Computed values

With RPBE ΔSCF on r2SCAN+rVV10 geometries, we obtain for an O atom (in OH; bonded to H, and to 2 Pt of the surface; donating an H bond to O) of reacted H2O2 (split into 2 × OH (on Pt)) on bare Pt(111) slab (at a coverage of 0.94/nm²) (remark: not checked against measurements; other products may be lower) an O 1s CLS (ref. O bonded to H and O in gaseous H2O2, work function of the adsorbate-free surface added) of -5.38 eV.
Calculations on amorphous indium-zinc oxide (5:1 In:Zn) (without defects) with r2SCAN (remark: such values missed their lab check, which had only other elements; a learned potential made the glass) yield an average absolute indium-115 quadrupole coupling constant C_Q (mean of 7 quenched samples) of 203 MHz, a lowest per-sample mean magnitude of the ¹¹⁵In nuclear quadrupole coupling constant C_Q across 7 quenched samples of 188 MHz, an average magnitude of the ¹¹⁵In quadrupole coupling constant C_Q, highest of 7 melt-quenched structures of 210 MHz and a 1σ quench-to-quench scatter of the mean absolute C_Q of ¹¹⁵In (7 quenched samples) of 8 MHz.
With rev-vdW-DF2, we obtain for the band of the N-H stretch of NH bonded to two Si (2 modes per cell) at the reacting site before the step N-H* + Hf(NMe2)4 → N-Hf(NMe2)3* + HNMe2 on β-Si3N4(10-10) surface terminated with 4.5 NH2 and 4.5 NH per nm² (supercell cross-section 1.3 nm²) (remark: such values missed their lab check in r2SCAN+rVV10) a mean harmonic wavenumber weighted by IR intensity of 3412 1/cm.
Calculations on a surface Ti atom (bonded to 6 O; 1.5 Å below the adsorbate-free surface's top heavy atom) beside reacted NF3 (split into NO (with O from the slab, with no bond to the surface) and 3 × F (on Ti)) on hydroxyl-covered anatase TiO2(001) with a terminal OH density of 4.7 × 10¹⁴ cm⁻² (at a coverage of 0.78/nm²) with r2SCAN on r2SCAN+rVV10 geometries (remark: the real surface's full reconstruction is left out; other products may be lower) yield a net Bader charge of the titanium atom in the ground state of 2.35 e and a net Bader charge of the core-ionized titanium atom, core-hole charge included of 2.15 e.
Calculations on an O atom (bonded to 4 In; 3.89 Å from the defect) at interstitial H (charge -1; as H on metal; nearest metals In at 1.9 Å, In at 2.0 Å, In at 2.8 Å, In at 3.3 Å and In at 3.6 Å) in amorphous In2O3 with LAK on r2SCAN geometries (remark: such values missed their lab check; a learned potential made the glass; usually not the lowest form at this charge) yield a ¹⁷O NMR quadrupolar coupling parameter C_Q of 2.70 MHz.
With r2SCAN, we obtain for F at the Ir/β-Si3N4 coincidence phase boundary, (111) plane of Ir against (0001) plane of β-Si3N4 (areal solute density 1/1.60 nm⁻², commensurate 25:3 surface cells, θ = 30°, ε(Si3N4) = 3.2%, 3.2%) (remark: this method missed its lab check; an idealized interface, with no sites tried inside the Si3N4; the fracture surfaces are metastable; may not be fully relaxed) a Rice-Wang embrittlement energy per solute atom, signed negative for embrittlers and positive for cohesion enhancers, solute ending up on the Ir fracture surface of 0.22 eV and a ΔW_sep (solute on the Ir fracture surface) of 0.02 J/m².
Calculations on an N atom (bonded to C and Ta, and to Mo of the surface) of intact adsorbed Ta(NtBu)(NEt2)3 on bare Mo(110) slab (at a coverage of 0.65/nm²) with r2SCAN on r2SCAN+rVV10 geometries yield a net Bader charge of the nitrogen atom in the ground state of -1.26 e, a net Bader charge of the core-ionized nitrogen atom, core-hole charge included of -1.20 e and an adsorbate's uptake of Bader electrons in response to core ionisation (overstates the charge transfer) of 0.82.
With r2SCAN, we obtain for an In atom (bonded to 6 O; 3.72 Å from the defect) at an O vacancy holding one H (charge +1; as H on metal; the missing O was bonded to 3 In and 1 Ga; nearest metals Ga at 2.0 Å, In at 2.1 Å, In at 2.2 Å, In at 2.4 Å and In at 3.6 Å) in amorphous indium-gallium oxide (3:1 In:Ga) (remark: such values missed their lab check, which had only other elements; a learned potential made the glass) a ¹¹⁵In quadrupolar coupling constant C_Q of 249 MHz and a ηQ of 0.28.
With r2SCAN, we obtain for an O atom (bonded to 1 In and 3 Zn; 2.76 Å from the defect) at an O vacancy holding two H (charge 0; as two H on metals; the missing O was bonded to 2 In and 2 Zn; nearest metals Zn at 1.9 Å, In at 2.4 Å, Zn at 2.6 Å, In at 2.8 Å and Zn at 3.0 Å) in amorphous indium-zinc oxide (1:2 In:Zn) (remark: such values missed their lab check; a learned potential made the glass) a ¹⁷O NMR quadrupolar coupling parameter C_Q of -2.06 MHz and a ηQ of 0.80.
Calculations on CH3CH2O adsorbed on Ir(111) precovered with 1.9 hfac per nm² (1.61 nm² cell, hfac: hexafluoroacetylacetonate) with rev-vdW-DF2 yield a net charge of the adsorbed species by Bader analysis of -0.27 e, a ΔΦ_ads of -0.27 eV and a highest harmonic vibrational frequency of the adsorbate of 3054 1/cm.
Calculations on the reaction Sc(acnac)* + 2 F* → Sc vacancy + ScF2(acnac)(g) (acnac = 4-iminopent-2-en-2-olate) at a top Sc atom (originally bonded to 5 F) on ScF3(100) at its fivefold site (1.62 nm² cell) with rev-vdW-DF2//r2SCAN+rVV10 (remark: not checked against measurements; includes a rearrangement of the surface; the vacancy's form may be peculiar to r2SCAN+rVV10) yield a desorption energy (E_des) of the etch product of 4.82 eV.
With HSE06, we obtain for a V_N–H complex near the Si3N4/polar GaN interface (3.9 Å into the GaN from its (0001) gallium-face interface with Si3N4 (interface 1)) (remark: one site in one model; shallow levels aren't counted; the passivant doesn't stay bonded at the defect) a preferred charge state in the p-type limit (Fermi level at the GaN VBM) of 2 e and a stable charge state for the Fermi level at the GaN conduction band minimum of 0.00 e.
Calculations on the band of the bend of CH bonded to two C and Ru (mixed with the C-C stretch of CH bonded to two C and Ru; the 4th highest in wavenumber of 8 such; 2 modes per cell) at the reacting site after the step Ru(chd)(CO)3 → Ru(chd)(CO)2* + CO (chd = 1,3-cyclohexadiene) on α-cristobalite SiO2(101) with a single-silanol density of 4.9 nm⁻² (supercell cross-section 1.6 nm²) with r2SCAN+rVV10 (remark: the product may have lower forms) yield a contrib. of named motion to band of 56 %.
With r2SCAN-D4/SMD//B3LYP-D4 with no outer waters and a literature proton hydration energy, we obtain for the aqueous equilibrium [Pd(C2H3O2)(H2O)3]⁺ ⇌ [Pd(C2H3O2)(OH)(H2O)2] + H⁺ (ligand, in any protonation state: acetate) (remark: the same calculation in ωB97M-V/SMD missed its lab check; the method's mean absolute error on like measurements is 4.0 log units) a pKa (25 °C) of 2.1.
Calculations on HCOOH* → CHOH* + O* on Ru(0001) with 3.1 Me-amd per nm² (1.59 nm² cell, Me-amd: N,N'-dimethylacetamidinate) with harmonic transition-state theory on RPBE//rev-vdW-DF2 (remark: an adsorbed state may be short-lived) yield a log10(k_rev/s⁻¹) at 300 °C, per site at unit coverages of 3.1.
Calculations on I-doped CdTe (F-43m, 9.0×10²⁰ cm⁻³, 6.25% of Te sites substituted) (neutral dopant repeated periodically, cell clamped at the dopant-free r2SCAN+rVV10 lattice, SO coupling ignored) with TASK on r2SCAN geometries (remark: not checked against measurements; the sampled k-points may miss some valleys) yield an εF − εc for the undoped host with a jellium background at matched electron concentration of 1.040 eV.
With r2SCAN+rVV10, we obtain for GaN (10-10) slab with every top Ga bonded to one NH2 and every top N to one H, after swapping 6.1 NH2/nm² for F (0.99 nm^2 surface supercell) a mean net atomic charge (Bader) before modification, surface Ga that gains 1 added F neighbors of 1.69 e, a q_Ga from Bader analysis, averaged over surface Ga with 1 bonded added F, after modification of 1.80 e, a mean Ga–N back-bond length before modification, for back bonds that stay intact, surface Ga bonded to 1 of the added F of 1.954 Å and an average length of the unbroken Ga–N back bonds after surface modification, for surface Ga atoms with 1 added F attached of 1.938 Å.
Calculations on Cl_i migration in 3C-gallium phosphide (path: the lowest for long-range travel, charge -1) with r2SCAN (remark: not checked against measurements) yield an Em of 0.63 eV.
With PBEsol ΔSCF on r2SCAN+rVV10 geometries, we obtain for a Cl atom (in BCl2; bonded to B; one of 2 alike) of reacted BCl3 (split into BCl2 (on Ge) and Cl (on Si)) on (100)-oriented Si0.5Ge0.5 with a bare surface (tilted dimers, p(2×2) superstructure) (at a coverage of 0.82/nm²) (remark: its lab check passed, but had no case like this; one random arrangement of the alloy; other products may be lower) a Cl 2p3/2 core-level binding energy (CLBE, from the surface's pre-adsorption vacuum level, aligned to one measured peak) of 204.91 eV.
With TASK, we obtain for a near-interface H_i at the GaN(0001)/Al2SiO5 interface (in the GaN layer, 3.9 Å from its Ga-polar (0001) boundary with Al2SiO5 (interface 1), +1 state bonded to 1 N, -1 state to 3 Ga) (remark: one site in one model; the H stays a proton, with its electrons on the stack's own atoms; its depth differs with its charge; the same calculation in HSE06 missed its lab check) a U_eff = E(q+1) + E(q−1) − 2E(q) at q = 0 of -1.66 eV.
With r2SCAN on HSE06 geometries, we obtain for the Y-Cu pair (Y_Hf–Cu_i) in monoclinic hafnium oxide in P21/c (charge -1, spin 1/2, about C1 symmetry, nucleus: O with 1 Cu at 1.97 Å and 3 Hf at 2.12 to 2.16 Å, 1.97 Å from the atom with the most spin) (remark: this charge is never the stable one) a ¹⁷O quadrupole coupling constant of -1.86 MHz and a N↑ − N↓ in the atom's Voronoi cell of 0.075 electrons.
With LAK on r2SCAN geometries, we obtain for a Zn atom (with a share of the trapped electrons; neighbours O at 2.02, 2.04 and 2.04 Å; nearest metal In at 2.57 Å; 2.3 Å from the defect) at interstitial H (charge -1; as a hydroxyl; nearest metals Zn at 2.3 Å, Ga at 2.3 Å, In at 2.5 Å, Ga at 2.8 Å and Ga at 3.0 Å) in amorphous phase of In-Ga-Zn-O with 1:4:1 cation stoichiometry (remark: such values missed their lab check; a learned potential made the glass; metals trap two of the electrons, and in HSE06 such forms are almost never as stable as charge +1) a C_Q (e²qQ/h) of ⁶⁷Zn of -11.0 MHz and a ηQ of 0.39.
Calculations on the Li-vacancy pair (LiZn–VO) in wurtzite zinc oxide (charge 0, spin 1/2, about Cs symmetry, nucleus: O with 4 Zn at 1.95 to 1.99 Å, 1.95 Å from the atom with the most spin, mean of 2 alike) with DD-PBE0 on HSE06 geometries (remark: this charge is never the stable one) yield a ¹⁷O A_iso of -20.2 MHz, a ¹⁷O anisotropic HFCC A_aniso (A∥ = A_iso + 2A_aniso) of -3.78 MHz, a ¹⁷O quadrupole coupling constant of -0.88 MHz and a N↑ − N↓ in the atom's Voronoi cell of 0.024 electrons.
Calculations on Cu on Mg's site in MgO in Fm-3m (charge +1, spin 1, about Oh symmetry, nucleus: Cu with 6 O at 2.03 Å, part of the defect and with the most spin) with DD-PBE0 on HSE06 geometries (remark: not checked against measurements) yield a CQ(⁶³Cu) of 0.00 MHz.
Calculations on an O atom (neighbours In at 2.07 Å (which has 5 O), In at 2.08 Å (6 O), In at 2.14 Å (6 O), Zn at 2.20 Å (5 O)) in amorphous indium-zinc oxide (2:1 In:Zn) (no defects, quench #8, broadening = 1 eV, energy calibrated to expt. ZnO peak) with LAK with a full core hole on r2SCAN geometries (remark: not checked against measurements; a learned potential made the glass) yield a maximum cross-section σ_max of the 1st of 3 O K-edge absorption peaks of 0.89 Mb, an oxygen K-edge photoabsorption cross section at peak 2 of 3 of 0.78 Mb and a photoabsorption cross-section σ at the 3rd of 3 O K-edge peaks of 0.81 Mb.
With r2SCAN+rVV10, we obtain for a surface Rh atom (bonded to 9 Rh, and to Mo of the adsorbate; level with the adsorbate-free surface's top heavy atom) beside the adsorbed product of the step MoOCl4 → MoOCl3* + Cl* on bare Rh(111) (coverage 1.01 per nm²) (remark: the product may have lower forms) a smallest bond length d(Rh–Rh) of 2.61 Å, a largest bond length d(Rh–Rh) of 2.78 Å and a substrate–adsorbate bond distance d(Rh–Mo) of 2.38 Å.
Calculations on the Al-Al pair (AlSi–AlSi) in 4H-silicon carbide (4H, 0 charge state, spin-1, both quasi-cubic Si sites, approximate Cs symmetry) with PBEsol on HSE06 geometries (remark: the ground state is unsure; probably depends on the cell's size) yield a total aluminum spin population of 0.05 electrons, a total carbon spin population of 1.81 electrons and a total silicon spin population of 0.14 electrons.
Calculations on Ag substituting for Cu at the Σ5 (310)[001] symmetric tilt grain boundary in θ-CuAl2 (one solute atom per 0.91 nm²) with PBEsol (remark: not checked against measurements) yield a change in Griffith work of interfacial separation per solute atom (Rice-Wang, negative if embrittling), solute at the energetically preferred site on either fracture surface of -0.56 eV.
Calculations on He_i migration in TiAl3 (titanium trialuminide) in I4/mmm (at the energy maximum along the (001) in-plane migration path, He 3-fold coordinated by Al) with r2SCAN yield an energy ħω of the lower of the two He modes transverse to the diffusion path (frozen lattice) of 56 meV and a higher vibrational energy ħω of He perpendicular to the migration path (host atoms fixed) of 66 meV.
Calculations on the reaction O-AlMeCl* + O → O-AlCl(CH2)* + OH (hydrogen abstraction by a radical; following O-H* + AlMe2Cl → O-AlMeCl* + CH4; the grafted Al is bonded to one O and two OH of the surface) on hydroxylated α-Al2O3(0001), with 15.3 bridging OH per nm² (1.37 nm² cell) with HSE06-D3(BJ)//r2SCAN+rVV10 (remark: not checked against measurements) yield an activation energy Ea measured from the adsorbed state of 0.19 eV, a TS energy relative to isolated reactants of -0.13 eV, a reverse barrier height measured from the adsorbed product state of 0.54 eV and an overall ΔE‡ including the desorption step (greatest rise from any state to any that follows it) of 0.49 eV.
With HISS, we obtain for As on Zr's site in monoclinic ZrO2 in P21/c (net spin 1 μB at charge 0 and 0 μB at charge -1) (remark: one charge is never the lowest (negative U); such values missed their lab check) a Franck–Condon shift dFC in charge state 0, from the geometry of charge state -1 of 1.11 eV, a Huang–Rhys factor S for relaxation in charge state 0 from the geometry of charge state -1 of 26, an effective phonon energy at charge 0, 0/-1 configuration coordinate of 36 meV, a Franck–Condon shift dFC in charge state -1, from the geometry of charge state 0 of 1.56 eV, a Huang–Rhys factor S for relaxation in charge state -1 from the geometry of charge state 0 of 38 and an effective phonon energy at charge -1, 0/-1 configuration coordinate of 37 meV.
With r2SCAN+rVV10 on rescaled r2SCAN geometries, we obtain for Br_i migration in IrSi (iridium monosilicide) in Pnma (at the energy minimum Br displaces one Si atom and sits on its lattice site) (remark: not checked against measurements; the lowest interstitial has a host atom off its site, which may take a high barrier to reach; the small cell strains the interstitial, raising its energy; the small cell strains the saddle, raising its energy) a migration energy Em along [010] excluding zero-point energy of 1.54 eV and an Em along [010] (incl. r2SCAN ZPE) of 1.53 eV.